First-principles data

r2SCAN run on am-InGaZnO4, H on metal at an O vacancy holding two H (charge 0) (remark: such values missed their lab check, which had only other elements; a learned potential made the glass; some sites aren't minima in HSE06; some sites include a lasting rearrangement of the glass) finished: size of the quadrupole coupling C_Q of ²H (mean over the 6 sites where it's bonded to 1 In and 1 Zn) = 0.058 MHz, size of the quadrupole coupling C_Q of ²H (mean over the 5 sites where it's bonded to 2 Zn) = 0.060 MHz